Simulation summary

Within RPBE, germanium in Fd-3m (fully relaxed (110)[1-10] shear deformation) (remark: not checked against measurements) is found to have a critical engineering shear strain at the stress peak of 28 %.